Simulation summary

PET-MAD-S 1.6 (machine-learned potential) run on Li2NaTaSe2S2 (Fmm2) finished: wavenumber of the lowest-lying optical phonon at the Brillouin zone centre (negative if imaginary) = 65.50 1/cm
LDA+U run on fluorite AmO2 (remark: doubtful) finished: wavenumber of the lowest-lying optical phonon at the Brillouin zone centre (negative if imaginary) = 356.7 1/cm
SevenNet-0 (machine-learned potential) run on SnCrMn2S6 (R3, #146) finished: wavenumber of the lowest-lying optical phonon at the Brillouin zone centre (negative if imaginary) = 59.45 1/cm
EAM (force field) run on Al4CuAg3 (Pmmm, #47) finished: wavenumber of the lowest-lying optical phonon at the Brillouin zone centre (negative if imaginary) = 90.59 1/cm
SevenNet-l3i5 (machine-learned potential) run on In2CdCu2Se5 (Cm, #8) finished: wavenumber of the lowest-lying optical phonon at the Brillouin zone centre (negative if imaginary) = 36.38 1/cm
PET-OMat-S (machine-learned potential) run on In2Ga2Te5Se (P1, #1) finished: wavenumber of the lowest-lying optical phonon at the Brillouin zone centre (negative if imaginary) = 29.77 1/cm
HSE06 hybrid DFT run on Ti2FeN (R-3m) finished: wavenumber of the lowest-lying optical phonon at the Brillouin zone centre (negative if imaginary) = 139.5 1/cm
EAM (force field) run on Au6NiPd (I4/mmm, #139) finished: wavenumber of the lowest-lying optical phonon at the Brillouin zone centre (negative if imaginary) = 60.89 1/cm